α-vanadia, neutral O vacancy defect (Va_O) (3-fold site), periodic cell with 28 atoms by PBE+D3(BJ) → mean outward shift of the defect site's first shell of neighbours -0.060 Å, largest shift of a host atom 2.682 Å
CoFe₆Mn (Amm2), neutral Co-on-Fe antisite (CoFe) (site 4 of 4), periodic cell with 32 atoms by DFT-PBEsol → mean outward shift of the defect site's first shell of neighbours -0.002 Å, largest shift of a host atom 0.010 Å
C₄MoSi₃ (Cm), neutral Si vacancy defect (VSi) (site 3 of 6), periodic cell with 32 atoms by DFT-PBE → mean outward shift of the defect site's first shell of neighbours 0.167 Å, largest shift of a host atom 0.327 Å
cubic Laves phase Cu₂Mg, neutral Cu vacancy defect (VCu), periodic cell with 24 atoms by DFT-r2SCAN → mean outward shift of the defect site's first shell of neighbours -0.041 Å, largest shift of a host atom 0.041 Å
CaMgSi (Pnma), neutral Mg-on-Ca antisite, 24-atom cell by DFT-PBEsol → mean outward shift of the defect site's first shell of neighbours -0.033 Å, largest shift of a host atom 0.069 Å
ordered W₀.₅Mo₀.₅Si₂ (P4/mmm), neutral Mo vacancy defect (VMo), periodic cell with 24 atoms by DFT-PBE → mean outward shift of the defect site's first shell of neighbours -0.036 Å, largest shift of a host atom 0.048 Å
ordered WS₁.₂Se₀.₈ (Cm), neutral S vacancy defect (VS) (site 5 of 6), periodic cell with 30 atoms by PBE+D3(BJ) → mean outward shift of the defect site's first shell of neighbours -0.036 Å, largest shift of a host atom 0.100 Å
CuGaI₄ (I4̄), neutral Ga-on-Cu antisite (GaCu), periodic cell with 30 atoms by DFT-PBEsol → mean outward shift of the defect site's first shell of neighbours 0.491 Å, largest shift of a host atom 0.511 Å
Co₃Si₅Zn (P3m1), neutral Si-on-Zn antisite (SiZn), periodic cell with 36 atoms by DFT-PBE → mean outward shift of the defect site's first shell of neighbours -0.044 Å, largest shift of a host atom 0.114 Å
ilmenite-type LN (R3̄), neutral O vacancy defect (VO), periodic cell with 40 atoms by DFT-PBEsol → mean outward shift of the defect site's first shell of neighbours 0.114 Å, largest shift of a host atom 0.268 Å
SnWO₄ (stannous tungstate) (I4₁md), neutral W vacancy defect (VW), periodic cell with 24 atoms by DFT-r2SCAN → mean outward shift of the defect site's first shell of neighbours 0.256 Å, largest shift of a host atom 0.453 Å
Ba₂LaNbO₆ (C2/m), neutral La-on-Ba antisite (LaBa), periodic cell with 30 atoms by DFT-PBE → mean outward shift of the defect site's first shell of neighbours -0.299 Å, largest shift of a host atom 0.310 Å
HfN₆Zr₅ (P2/m), neutral N vacancy defect (VN) (site 4 of 4), periodic cell with 24 atoms by DFT-PBEsol → mean outward shift of the defect site's first shell of neighbours 0.053 Å, largest shift of a host atom 0.054 Å
Zr6AlSiC4 (P-6m2), neutral Zr vacancy (site 1 of 3), 36-atom cell by DFT-PBEsol → mean outward shift of the defect site's first shell of neighbours 0.128 Å, largest shift of a host atom 0.354 Å
Mg2PCl (P3m1), neutral P vacancy, 36-atom cell by DFT-PBE → mean outward shift of the defect site's first shell of neighbours -0.059 Å, largest shift of a host atom 0.366 Å
Al₅Cu₄Ir (P4/m), neutral Al vacancy defect (VAl) (8-fold site), periodic cell with 30 atoms by DFT-PBEsol → mean outward shift of the defect site's first shell of neighbours -0.218 Å, largest shift of a host atom 0.223 Å